DFT results

We ran PBEsol ΔSCF on r2SCAN geometries on a gallium antisite on the nitrogen site ($\mathrm{Ga_{N}}$) in wurtzite GaN (P6$_3$mc, no. 186) (charge +4, atom: Ga with 4 N at 2.12 to 2.70 Å and 3 Ga at 2.43 to 2.52 Å, part of the defect) (remark: such values missed their lab check, which had only other elements) and found that its core-level Ga 2p binding-energy shift (relative to the perfect crystal) is 2.84 eV.